Calculated properties

Q: What does r²SCAN+U+rVV10 give for Ca2PN3 in Cmce?
A: The cell volume per atom is 12.4 Å³ per atom.

Q: What does r²SCAN give for the lead titanium oxide Pb3Ti2O7 in I4/mmm, no. 139?
A: The cell volume per atom is 13.3 Å³ per atom.